Calculated properties

[r²SCAN+rVV10 shifted to the HSE06 gap] trigonal Cs3Sb2Br6Cl3 in P-3m1, #164: refractive index perpendicular to the c axis at 589 nm = 2.30, c-axis refractive index at 589 nm = 2.28
[r²SCAN+rVV10] C18H18N4O8S2Zn in P-1: magnitude of the S quadrupole coupling constant = 24.3 MHz, highest S NQR frequency = 12.3 MHz